oxygen atom at a regular site near the amorphous Al2O3/amorphous InGaZn4O7 interface, 0.2 Å into the amorphous Al2O3 from interface 1, total charge +1, reaction: O-H → H on another O, sought towards the channel's middle by HSE06 (remark: one path at one site in one model; the reactants have a lower arrangement; not checked against measurements) => activation barrier in the forward direction 0.95 eV, reaction energy (negative = exothermic) -0.33 eV
single MoS2 sheet, one impact of a neutral 15 eV Ar atom, incident along the normal, aimed at a point 0.1 Å from the highest atom, which is S, on a line that passes 0.10 Å from S at the top and 1.73 Å from Mo 1.6 Å below the top, slab at 0 K, at the moment of the greatest force on the projectile by r2SCAN+rVV10 on r2SCAN geometries (remark: not checked against measurements; one trajectory, not a mean) => potential energy referenced to the undisturbed surface and a distant projectile 7.42 eV
trimethylaluminium on clean Cu(100), molecular adsorbate, areal density 0.99 nm⁻² by r2SCAN+rVV10 (remark: this method missed its lab check) => adsorption energy with respect to half a free trimethylaluminium dimer -0.84 eV
hydrogenated amorphous silicon carbon nitride (SiCN:H) with 21 at.% H (model composition Si46N32C26H28), one He atom by transition-state theory on r2SCAN on r2SCAN+rVV10 geometries (remark: not checked against measurements; the glass is a bond-switching model; uncertain by an order of magnitude or more; a real film may be far more permeable) => log10 P (P in mol m⁻¹ s⁻¹ Pa⁻¹, dilute gas, 25 °C, median of 5 cells) -25.3, log10 P (P in mol m⁻¹ s⁻¹ Pa⁻¹, dilute gas, 200 °C, median of 5 cells) -20.9, log10 P (P in mol m⁻¹ s⁻¹ Pa⁻¹, dilute gas, 400 °C, median of 5 cells) -18.6